Computed values

1. La5N10V3 [#99]: DFT-r2SCAN E_f -1.44 eV per atom
2. Ga2LiMg [#139]: DFT-r2SCAN crystal density 4.21 g/cm^3, crystal binding energy relative to isolated atoms 2.47 eV per atom, total DOS at the Fermi energy 0.28 per eV per atom
3. ordered In0.2Al0.8As [#4]: DFT-HSE06 theoretical band gap 2.24 eV
4. ordered Hg0.5Cd0.5S [#115]: DFT-r2SCAN crystal density 6.09 g/cm^3, E_hull (compound itself excluded from the hull) 20 meV/atom, crystal binding energy relative to isolated atoms 2.37 eV per atom